Relaxed structures from a DFT study of a Ga vacancy near the interface of SiO2 on the polar faces of Al0.25Ga0.75N

They can include metastable forms and reference structures, such as a clean host or a free molecule. Learned potentials proposed many of the starting structures, and made any amorphous part.

A periodic cell (Al20Ga58H6N75O73Si33, charge +1), relaxed in r2SCAN:
265
Lattice="11.4786 0 0 -0.4415 11.4701 0 0.8757 -0.6175 24.9292" pbc="T T T"
N 8.531 7.143 0.498
N 2.339 8.821 0.47
N 4.651 11.044 0.628
N 9.434 4.125 0.701
N 0.198 6.422 0.715
N 5.464 7.914 0.727
N 6.272 4.878 0.782
N 3.336 5.7 0.751
N 1.906 0.396 0.881
N 7.243 1.867 0.903
N 1.068 3.366 0.858
N 10.777 9.543 0.875
N 7.804 10.282 0.883
N 10.392 1.093 0.955
N 4.161 2.68 0.971
Ga 10.326 7.681 1.229
Ga 4.133 9.278 1.246
Ga 3.766 0.834 1.321
Ga 11.19 4.672 1.333
Ga 8.07 5.382 1.261
Ga 1.957 7.017 1.273
Ga 7.274 8.464 1.341
Al 1.082 10.046 1.283
Ga 6.82 0.045 1.393
Ga 9.036 2.36 1.411
Ga 2.815 3.96 1.441
Al 5.057 6.166 1.412
Al 0.613 1.63 1.465
Ga 5.937 3.15 1.518
Al 9.496 10.821 1.475
N 10.33 7.689 3.214
N 1.132 9.968 3.21
N 3.743 0.852 3.3
N 0.635 1.622 3.333
N 11.209 4.664 3.278
N 8.087 5.422 3.26
N 5.061 6.241 3.332
N 2.022 7.007 3.262
N 7.254 8.406 3.327
N 4.17 9.207 3.281
N 6.811 0.038 3.364
N 8.994 2.371 3.357
N 5.941 3.196 3.436
N 2.841 4.002 3.38
N 9.433 10.75 3.364
Ga 1.964 0.315 3.881
Ga 10.333 1.089 3.939
Ga 1.063 3.414 3.945
Ga 9.439 4.167 3.909
Al 6.365 4.972 3.922
Al 3.31 5.757 3.922
Ga 0.225 6.45 3.856
Al 5.52 8.004 3.928
Al 2.421 8.752 3.89
Ga 10.812 9.473 3.854
Ga 4.58 11.023 3.942
Ga 7.234 1.849 3.977
Ga 4.145 2.653 3.953
Ga 8.626 7.148 3.993
Ga 7.659 10.183 3.981
N 1.913 0.327 5.826
N 6.392 5.025 5.814
N 3.315 5.813 5.828
N 0.243 6.418 5.827
N 2.435 8.748 5.816
N 10.742 9.445 5.801
N 10.273 1.035 5.875
N 7.192 1.81 5.912
N 4.132 2.68 5.892
N 1.022 3.422 5.877
N 9.484 4.17 5.853
N 4.546 11.059 5.903
N 5.608 8.218 5.951
N 7.423 10.087 6.036
Ga 10.245 7.632 6.348
Al 11.216 4.677 6.434
Ga 8.182 5.507 6.433
Al 1.957 6.998 6.424
Al 6.678 0.097 6.529
Ga 3.657 0.884 6.49
Ga 0.592 1.601 6.471
Ga 8.976 2.373 6.458
Ga 5.92 3.21 6.487
Ga 2.806 3.991 6.455
Ga 5.106 6.301 6.539
Al 4.125 9.339 6.502
Ga 1.037 10.014 6.455
Ga 9.397 10.683 6.469
N 7.028 8.657 6.56
N 7.021 8.621 8.152
N 11.174 4.688 8.313
N 1.908 6.994 8.317
N 10.229 7.786 8.308
N 6.695 0.177 8.399
N 3.63 0.934 8.438
N 0.621 1.601 8.41
N 8.952 2.415 8.37
N 5.847 3.277 8.432
N 2.796 3.961 8.386
N 8.024 5.495 8.385
N 4.11 9.299 8.388
N 1.024 10.119 8.413
N 9.403 10.79 8.378
N 5.051 6.297 8.503
Al 4.095 2.718 8.945
Ga 0.086 6.49 8.899
Ga 2.326 8.789 8.937
Ga 7.605 10.358 8.939
Ga 10.285 1.131 8.966
Ga 7.181 1.965 9.031
Ga 1.017 3.417 9.025
Ga 9.407 4.203 8.984
Ga 3.249 5.723 9.035
Ga 8.461 7.301 8.957
Ga 10.739 9.549 9.046
Al 1.923 0.397 9.054
Al 6.311 4.996 9.111
Al 5.354 8.074 9.096
Ga 4.504 11.102 9.061
N 4.061 2.769 10.778
N 11.582 6.534 10.819
N 10.267 1.146 10.864
N 9.401 4.143 10.893
N 8.459 7.306 10.907
N 2.316 8.717 10.867
N 7.643 10.316 10.851
N 1.963 0.423 10.997
N 7.225 1.956 10.971
N 0.964 3.343 10.966
N 3.166 5.762 11.013
N 10.787 9.608 11.04
N 4.49 11.067 11.029
N 6.295 4.972 11.064
N 5.31 8.126 11.085
Al 1.824 6.982 11.196
Ga 6.758 0.149 11.5
Ga 3.775 1.052 11.543
Al 0.52 1.573 11.549
Al 8.992 2.407 11.54
Ga 11.167 4.712 11.492
Ga 9.388 10.857 11.513
Ga 5.793 3.123 11.578
Ga 8.136 5.464 11.605
Ga 7.171 8.58 11.639
Ga 1.137 10.09 11.579
Ga 2.717 3.928 11.654
Ga 10.26 7.775 11.67
Al 3.902 9.378 11.661
Ga 4.949 6.255 11.771
O 5.036 1.991 13.021
O 2.655 9.795 13.11
O 11.693 0.982 13.161
O 9.285 2.164 13.226
H 2.767 3.805 13.17
O 11.406 5.205 13.218
H 10.368 7.858 13.193
O 6.935 -0.044 13.262
O 8.717 5.368 13.307
O 7.512 8.938 13.4
O 4.981 6.072 13.592
O 9.072 11.059 13.685
Si 10.274 1.112 13.936
Si 7.489 10.426 14.009
Si 10.095 5.297 14.146
Si 5.192 2.289 14.636
O 3.259 7.719 14.573
O 6.373 3.432 14.726
Si 3.001 9.304 14.679
Si 4.133 6.387 14.934
O 4.402 10.056 14.895
O 3.723 2.734 15.144
O 10.144 4.028 15.142
O 3.002 5.25 15.22
O 10.115 6.585 15.159
O 5.614 1.032 15.546
O 10.6 1.49 15.469
O 6.926 10.49 15.533
O 1.139 3.271 15.637
Si 2.674 3.773 15.808
O 7.764 5.609 15.844
O 1.907 9.563 15.838
Si 5.38 10.93 15.845
Si 11.05 2.994 15.965
Si 7.117 4.1 16.022
O 5.039 6.626 16.297
Si 8.954 6.688 16.267
O 8.649 8.286 16.505
O 8.123 3.029 16.696
O 10.941 9.665 16.651
O 5.91 4.305 17.09
Si 0.985 9.399 17.182
Si 9.488 9.405 17.346
O 4.904 10.576 17.338
O 2.933 3.806 17.381
O 10.607 3.12 17.528
Si 5.577 5.797 17.626
O 8.624 10.756 17.611
O 9.462 6.19 17.723
O 1.09 7.932 17.913
Si 9.055 2.992 18.036
O 1.453 10.531 18.267
O 6.91 6.307 18.451
Si 3.129 4.618 18.743
O 4.376 5.658 18.688
O 8.89 1.61 18.832
O 9.887 8.926 18.848
Si 5.392 -0.455 18.897
Si 8.49 0.059 18.939
Si 8.414 5.795 18.897
O 8.548 4.181 19.031
O 1.829 5.543 19.012
O 4.5 0.888 19.11
O 6.917 -0.058 19.159
Si 1.387 7.075 19.287
Si 1.712 -0.37 19.791
O 3.432 3.436 19.794
O 4.479 9.726 19.785
O 2.118 1.186 19.982
O 2.607 7.83 20.03
Si 3.607 1.857 20.077
Si 9.962 9.85 20.191
O 11.225 10.847 20.229
O 8.893 6.498 20.269
O 11.57 6.916 20.271
O 8.686 10.823 20.254
Si 3.3 9.114 20.723
O 2.197 10.292 20.843
Si 10.171 7.13 21.044
O 10.001 8.719 21.328
O 4.372 1.886 21.502
O 5.823 -0.27 22.101
O 3.684 8.653 22.245
O 10.107 6.442 22.548
Si 5.275 1.149 22.597
O 6.175 8.628 23.206
O 5.387 4.172 23.254
O 11.509 4.262 23.303
O 1.602 7.291 23.257
O 6.472 1.918 23.391
O 10.226 1.887 23.407
O 8.813 4.09 23.412
O 2.793 4.673 23.377
O 7.418 6.227 23.422
O 1.569 0.852 23.519
Ga 6.048 10.37 23.547
O 8.238 -0.581 23.614
O 4.709 6.598 23.576
O 8.751 8.297 23.605
Si 2.747 8.361 23.554
O 4.158 0.639 23.745
Ga 7.051 3.697 23.742
Ga 1.23 5.552 23.682
Si 8.981 6.71 23.681
O 2.039 9.837 23.7
O 10.366 10.307 23.652
Si 10.242 3.435 23.81
Ga 11.304 0.554 23.891
Si 4.243 5.058 23.873
Si 6.183 7.221 23.87
Si 2.748 -0.076 24.045
Si 8.89 9.822 24.031
H 8.07 1.208 24.806
H 1.982 2.733 24.762
H 11.585 9.036 24.784
H 5.132 2.106 24.886

A periodic cell (Al20Ga58H6N75O73Si33, charge -3), relaxed in r2SCAN:
265
Lattice="11.4786 0 0 -0.4415 11.4701 0 0.8757 -0.6175 24.9292" pbc="T T T"
N 2.268 8.839 0.42
N 8.477 7.182 0.473
N 4.597 11.063 0.557
N 9.382 4.151 0.654
N 6.222 4.886 0.711
N 3.272 5.711 0.692
N 0.142 6.441 0.687
N 5.401 7.93 0.656
N 1.85 0.409 0.848
N 7.203 1.902 0.844
N 1.01 3.389 0.842
N 10.735 9.571 0.81
N 7.762 10.328 0.798
N 10.349 1.133 0.908
N 4.11 2.695 0.944
Ga 10.276 7.718 1.238
Ga 4.072 9.299 1.215
Ga 3.72 0.846 1.321
Ga 11.126 4.698 1.349
Ga 8.01 5.405 1.257
Ga 1.901 7.026 1.279
Ga 7.198 8.519 1.324
Al 1.026 10.06 1.299
Ga 6.77 0.083 1.354
Ga 8.985 2.392 1.416
Ga 2.764 3.975 1.437
Al 5.001 6.168 1.365
Al 9.458 10.85 1.434
Al 0.565 1.652 1.467
Ga 5.891 3.168 1.502
N 8.003 5.434 3.205
N 4.985 6.197 3.234
N 1.957 7.014 3.246
N 10.262 7.725 3.179
N 7.132 8.48 3.231
N 4.073 9.238 3.173
N 1.081 9.983 3.195
N 6.734 0.088 3.268
N 3.693 0.859 3.276
N 0.596 1.645 3.317
N 8.944 2.399 3.341
N 11.138 4.692 3.278
N 9.423 10.789 3.279
N 5.882 3.203 3.401
N 2.78 4.003 3.356
Ga 1.92 0.327 3.886
Ga 10.283 1.103 3.946
Ga 9.351 4.215 3.945
Al 6.296 4.982 3.921
Al 3.257 5.758 3.93
Ga 0.132 6.49 3.895
Ga 8.482 7.224 3.933
Al 5.397 7.982 3.889
Al 2.373 8.76 3.897
Ga 10.743 9.498 3.866
Ga 4.551 11.012 3.915
Ga 7.178 1.855 3.983
Ga 4.098 2.659 3.952
Ga 1 3.441 3.952
Ga 7.622 10.251 3.983
N 5.177 7.979 5.671
N 1.908 0.348 5.827
N 6.296 4.979 5.808
N 3.204 5.729 5.82
N 0.203 6.44 5.85
N 8.629 7.114 5.768
N 2.34 8.759 5.816
N 10.737 9.515 5.802
N 7.623 10.505 5.81
N 10.313 1.119 5.865
N 7.13 1.877 5.909
N 4.079 2.652 5.887
N 0.969 3.448 5.875
N 9.418 4.171 5.875
N 4.556 11.019 5.872
Ga 8.943 2.377 6.442
Al 11.145 4.702 6.438
Al 1.924 6.981 6.413
Ga 10.235 7.729 6.424
Al 4.147 9.234 6.426
Ga 1.004 10.026 6.431
Ga 9.345 10.759 6.418
Al 6.75 0.077 6.46
Ga 3.679 0.84 6.467
Ga 0.58 1.634 6.452
Ga 5.866 3.22 6.489
Ga 2.751 3.967 6.452
Ga 8.057 5.511 6.497
Ga 5.03 6.321 6.48
N 11.149 4.662 8.334
N 1.904 6.956 8.336
N 6.713 0.119 8.369
N 3.635 0.886 8.441
N 0.606 1.589 8.401
N 8.938 2.381 8.373
N 2.777 3.91 8.4
N 10.243 7.751 8.384
N 4.136 9.228 8.361
N 1.016 10.09 8.415
N 9.39 10.774 8.371
N 5.825 3.233 8.457
N 8.004 5.427 8.468
N 5.024 6.236 8.505
N 7.083 8.458 8.741
Ga 10.262 1.096 8.939
Al 4.088 2.679 8.94
Ga 0.077 6.464 8.915
Ga 2.354 8.764 8.882
Ga 7.589 10.227 8.925
Al 1.901 0.372 8.976
Ga 7.169 1.9 9.008
Ga 0.997 3.396 9.02
Ga 9.372 4.167 9.003
Ga 3.26 5.679 9.017
Ga 10.698 9.516 8.992
Ga 4.542 11.018 8.995
Al 6.294 4.963 9.127
Ga 8.451 7.25 9.069
Al 5.4 8.002 9.143
N 4.054 2.708 10.799
N 2.311 8.702 10.848
N 1.911 0.379 10.937
N 10.273 1.134 10.86
N 9.406 4.101 10.934
N 0.127 6.48 10.851
N 7.643 10.337 10.906
N 7.227 1.918 10.969
N 0.97 3.311 10.976
N 3.174 5.712 11.035
N 10.733 9.559 11.007
N 4.494 11.005 11.011
N 6.289 4.934 11.114
Al 1.847 6.951 11.136
N 8.539 7.211 11.072
N 5.273 8.065 11.192
Ga 3.722 0.945 11.346
Ga 1.054 10.035 11.354
Ga 9.373 10.84 11.435
Ga 6.753 0.122 11.521
Al 0.508 1.553 11.531
Al 8.987 2.369 11.545
Ga 11.171 4.676 11.495
Ga 5.805 3.086 11.586
Ga 7.189 8.545 11.574
Ga 2.718 3.888 11.663
Ga 8.143 5.409 11.677
Ga 10.296 7.728 11.729
Al 3.911 9.312 11.691
Ga 4.951 6.225 11.808
O 5.189 2.08 13.087
O 11.71 1.004 13.169
H 2.767 3.761 13.187
H 10.622 7.881 13.225
O 2.853 9.604 13.179
O 6.915 -0.077 13.303
O 9.288 2.144 13.25
O 11.38 5.117 13.252
O 8.683 5.225 13.416
O 7.535 8.915 13.388
O 4.976 6.052 13.657
O 9.09 11.049 13.749
Si 10.285 1.087 13.936
Si 7.518 10.396 13.992
Si 10.088 5.225 14.189
Si 5.3 2.3 14.679
Si 3.092 9.259 14.757
O 6.438 3.468 14.878
O 3.351 7.687 14.913
Si 4.205 6.323 15.034
O 4.423 10.085 15.076
O 3.809 2.68 15.208
O 10.117 6.551 15.179
O 10.211 4.02 15.269
O 3.052 5.197 15.3
O 10.638 1.461 15.481
O 7.003 10.457 15.548
O 5.741 1.054 15.61
O 1.215 3.196 15.7
Si 2.75 3.709 15.848
O 1.878 9.576 15.809
Si 5.491 10.951 15.901
Si 11.12 2.934 16.005
O 7.823 5.561 15.998
Si 7.205 4.046 16.171
Si 9.01 6.664 16.326
O 5.162 6.473 16.385
O 8.663 8.255 16.567
O 10.911 9.703 16.689
O 8.231 2.962 16.801
Si 0.977 9.425 17.152
O 6.052 4.203 17.31
O 3.029 3.753 17.426
Si 9.468 9.404 17.394
O 5.103 10.628 17.433
O 10.723 3.027 17.593
Si 5.678 5.715 17.744
O 8.573 10.73 17.714
O 9.557 6.199 17.785
O 1.07 7.968 17.917
Si 9.18 2.944 18.124
O 1.47 10.566 18.221
O 6.997 6.266 18.57
Si 3.169 4.617 18.76
O 4.447 5.621 18.78
O 1.875 5.575 18.923
O 9.891 8.909 18.884
Si 5.449 -0.399 18.974
O 9.008 1.58 18.957
Si 8.524 5.779 18.964
Si 8.513 0.053 19.063
O 4.504 0.921 19.114
O 8.702 4.166 19.097
O 6.944 0.053 19.345
Si 1.421 7.09 19.263
Si 1.717 -0.352 19.746
O 4.498 9.764 19.813
O 3.386 3.46 19.853
O 2.115 1.201 19.951
O 2.656 7.847 19.975
Si 3.597 1.877 20.087
Si 10.009 9.835 20.221
O 11.218 10.894 20.153
O 8.983 6.505 20.323
O 11.644 6.866 20.285
O 8.7 10.757 20.347
Si 3.306 9.13 20.724
O 2.175 10.286 20.792
Si 10.27 7.118 21.1
O 10.178 8.716 21.346
O 4.354 1.898 21.5
O 5.747 -0.278 22.094
O 3.643 8.654 22.237
Si 5.24 1.149 22.606
O 10.144 6.461 22.598
O 6.151 8.627 23.119
O 5.335 4.163 23.212
O 1.547 7.311 23.204
O 6.452 1.923 23.348
O 10.205 1.919 23.328
O 8.768 4.081 23.326
O 11.475 4.271 23.252
O 2.746 4.713 23.297
O 7.41 6.262 23.37
O 8.183 -0.568 23.509
O 1.533 0.876 23.462
O 4.689 6.591 23.501
O 8.746 8.343 23.506
Ga 6 10.357 23.538
Si 2.68 8.384 23.55
O 1.999 9.876 23.619
O 10.315 10.372 23.559
O 4.101 0.678 23.727
Ga 7.011 3.711 23.728
Ga 1.181 5.569 23.684
Si 8.96 6.763 23.683
Si 10.198 3.458 23.774
Si 4.195 5.067 23.831
Si 6.149 7.233 23.823
Ga 11.268 0.602 23.881
Si 2.696 -0.051 24.028
Si 8.851 9.868 23.97
H 8.042 1.26 24.749
H 1.914 2.761 24.747
H 11.563 9.044 24.72
H 5.066 2.126 24.862

A periodic cell (Al20Ga58H6N75O73Si33, charge -2, net moment 1 μB), relaxed in r2SCAN:
265
Lattice="11.4786 0 0 -0.4415 11.4701 0 0.8757 -0.6175 24.9292" pbc="T T T"
N 2.285 8.835 0.43
N 8.49 7.177 0.481
N 4.615 11.06 0.568
N 9.395 4.149 0.667
N 6.236 4.885 0.724
N 3.287 5.71 0.705
N 0.156 6.439 0.698
N 5.416 7.928 0.669
N 1.024 3.387 0.847
N 10.748 9.565 0.826
N 7.778 10.322 0.813
N 1.868 0.407 0.854
N 10.363 1.127 0.918
N 7.218 1.896 0.854
N 4.125 2.692 0.947
Ga 10.287 7.713 1.244
Ga 4.088 9.295 1.22
Ga 3.737 0.842 1.318
Ga 11.142 4.695 1.349
Ga 8.025 5.404 1.263
Ga 1.916 7.025 1.28
Ga 7.214 8.514 1.331
Al 1.042 10.058 1.296
Ga 6.787 0.076 1.361
Ga 9.002 2.387 1.416
Ga 2.779 3.971 1.435
Al 5.016 6.168 1.373
Al 9.471 10.846 1.444
Al 0.582 1.649 1.465
Ga 5.906 3.165 1.502
N 8.023 5.438 3.222
N 5.002 6.2 3.249
N 10.273 7.721 3.196
N 7.149 8.479 3.247
N 4.092 9.233 3.189
N 1.097 9.981 3.199
N 6.757 0.082 3.285
N 3.712 0.855 3.28
N 0.614 1.642 3.319
N 8.963 2.397 3.348
N 11.157 4.689 3.284
N 1.972 7.012 3.253
N 9.436 10.786 3.296
N 5.9 3.201 3.405
N 2.797 3.999 3.358
Ga 1.938 0.325 3.88
Ga 10.305 1.104 3.942
Ga 4.114 2.655 3.947
Ga 1.019 3.436 3.949
Ga 9.371 4.211 3.94
Al 6.313 4.978 3.92
Al 3.27 5.753 3.924
Ga 0.151 6.487 3.89
Ga 8.495 7.227 3.949
Al 5.418 7.983 3.902
Al 2.387 8.759 3.895
Ga 10.764 9.496 3.865
Ga 4.567 11.011 3.915
Ga 7.196 1.855 3.979
Ga 7.639 10.246 3.998
N 5.225 7.985 5.704
N 1.928 0.346 5.826
N 6.315 4.975 5.812
N 3.223 5.729 5.82
N 8.635 7.128 5.803
N 2.365 8.757 5.819
N 10.763 9.512 5.808
N 7.644 10.482 5.845
N 10.335 1.118 5.868
N 7.153 1.872 5.91
N 4.098 2.65 5.887
N 0.988 3.445 5.877
N 9.438 4.171 5.877
N 0.219 6.439 5.854
N 4.576 11.017 5.879
Ga 8.965 2.374 6.436
Ga 2.77 3.963 6.445
Al 11.167 4.698 6.435
Al 1.942 6.981 6.408
Ga 10.268 7.729 6.423
Al 4.161 9.236 6.425
Ga 1.03 10.029 6.431
Ga 9.381 10.762 6.413
Al 6.766 0.079 6.455
Ga 3.695 0.838 6.463
Ga 0.605 1.63 6.453
Ga 5.883 3.213 6.48
Ga 8.078 5.494 6.488
Ga 5.041 6.308 6.469
N 11.171 4.661 8.333
N 1.928 6.956 8.334
N 6.732 0.12 8.372
N 3.657 0.884 8.437
N 0.635 1.584 8.408
N 8.961 2.376 8.372
N 2.798 3.91 8.395
N 10.274 7.757 8.394
N 4.16 9.23 8.368
N 1.044 10.093 8.417
N 9.431 10.772 8.375
N 5.846 3.232 8.451
N 8.024 5.425 8.469
N 5.05 6.24 8.507
N 7.121 8.472 8.747
Ga 10.296 1.102 8.943
Al 4.106 2.675 8.933
Ga 0.11 6.457 8.913
Ga 2.367 8.764 8.886
Ga 7.64 10.302 8.916
Al 1.932 0.369 9
Ga 7.189 1.91 9.003
Ga 1.021 3.392 9.02
Ga 9.4 4.156 8.998
Ga 3.275 5.673 9.011
Ga 10.745 9.522 9.017
Ga 4.551 11.03 8.999
Al 6.31 4.954 9.124
Ga 8.529 7.204 9.069
Al 5.36 7.988 9.162
N 4.072 2.713 10.787
N 2.339 8.692 10.846
N 10.289 1.12 10.864
N 9.424 4.096 10.927
N 0.142 6.48 10.851
N 7.664 10.293 10.885
N 1.951 0.379 10.963
N 7.245 1.909 10.965
N 0.986 3.306 10.976
N 3.194 5.712 11.024
N 8.533 7.223 11.045
N 10.782 9.559 11.034
N 4.514 11.009 11.01
N 6.305 4.925 11.106
Al 1.865 6.947 11.139
N 5.309 8.068 11.172
Ga 3.761 0.966 11.41
Ga 1.114 10.038 11.443
Ga 6.772 0.111 11.501
Al 0.531 1.544 11.538
Al 9.006 2.363 11.542
Ga 11.19 4.67 11.499
Ga 9.405 10.826 11.455
Ga 5.816 3.075 11.578
Ga 7.206 8.534 11.645
Ga 2.736 3.885 11.655
Ga 8.154 5.396 11.66
Ga 10.318 7.727 11.72
Al 3.923 9.327 11.678
Ga 4.964 6.206 11.802
O 5.144 2.028 13.058
O 2.786 9.675 13.143
O 11.719 0.988 13.171
O 9.298 2.135 13.244
H 2.789 3.768 13.178
O 11.392 5.125 13.249
H 10.549 7.853 13.232
O 6.942 -0.089 13.277
O 8.696 5.255 13.39
O 7.549 8.907 13.424
O 4.993 6.044 13.642
O 9.099 11.04 13.736
Si 10.296 1.084 13.938
Si 7.526 10.4 14.01
Si 10.095 5.232 14.181
Si 5.266 2.283 14.656
Si 3.064 9.267 14.718
O 6.424 3.438 14.823
O 3.315 7.685 14.77
Si 4.183 6.337 14.997
O 4.433 10.048 14.999
O 3.783 2.691 15.179
O 10.188 4.008 15.236
O 10.121 6.547 15.175
O 3.038 5.206 15.272
O 10.635 1.457 15.481
O 6.983 10.471 15.549
O 5.691 1.03 15.58
O 1.193 3.212 15.683
Si 2.729 3.721 15.832
O 1.896 9.568 15.812
O 7.8 5.571 15.943
Si 5.451 10.93 15.879
Si 11.101 2.941 15.998
Si 7.175 4.056 16.117
Si 8.991 6.662 16.305
O 5.116 6.528 16.356
O 8.662 8.257 16.541
O 10.925 9.682 16.665
O 8.194 2.98 16.77
O 5.998 4.233 17.226
Si 0.984 9.411 17.155
O 3.007 3.761 17.407
Si 9.481 9.397 17.372
O 5.017 10.595 17.393
O 10.685 3.045 17.577
Si 5.643 5.739 17.702
O 8.598 10.733 17.672
O 9.524 6.185 17.763
O 1.079 7.951 17.909
Si 9.138 2.953 18.099
O 1.466 10.552 18.225
O 6.968 6.271 18.527
O 4.423 5.627 18.747
Si 3.155 4.611 18.75
Si 5.422 -0.427 18.942
O 8.965 1.581 18.915
O 1.857 5.558 18.938
Si 8.488 5.778 18.944
O 9.895 8.907 18.864
Si 8.505 0.044 19.015
O 4.5 0.905 19.103
O 8.652 4.164 19.078
O 6.932 0.002 19.263
Si 1.409 7.077 19.266
Si 1.713 -0.362 19.752
O 3.398 3.446 19.83
O 4.484 9.745 19.8
O 2.117 1.189 19.955
O 2.64 7.83 19.986
Si 3.601 1.864 20.081
Si 9.995 9.833 20.203
O 11.213 10.882 20.157
O 8.953 6.502 20.302
O 11.618 6.871 20.272
O 8.689 10.763 20.308
Si 3.298 9.115 20.723
O 2.17 10.274 20.798
Si 10.239 7.116 21.083
O 10.132 8.713 21.332
O 4.365 1.891 21.491
O 5.77 -0.277 22.09
O 3.65 8.648 22.236
Si 5.254 1.148 22.6
O 10.13 6.453 22.58
O 6.158 8.627 23.133
O 5.346 4.164 23.222
O 1.556 7.309 23.216
O 10.215 1.915 23.346
O 8.78 4.082 23.344
O 11.483 4.274 23.266
O 2.757 4.708 23.314
O 6.461 1.924 23.351
O 7.413 6.256 23.381
O 8.202 -0.571 23.524
O 1.546 0.872 23.474
O 4.695 6.593 23.516
O 8.753 8.334 23.525
Ga 6.018 10.36 23.538
Si 2.695 8.378 23.553
O 2.014 9.87 23.633
O 10.333 10.359 23.575
O 4.118 0.671 23.725
Ga 7.022 3.71 23.732
Ga 1.193 5.568 23.69
Si 8.965 6.752 23.685
Si 10.21 3.455 23.785
Si 4.206 5.066 23.84
Si 6.158 7.231 23.832
Ga 11.28 0.593 23.885
Si 2.712 -0.055 24.03
Si 8.867 9.86 23.982
H 11.572 9.04 24.735
H 8.058 1.25 24.759
H 1.928 2.759 24.751
H 5.083 2.121 24.864
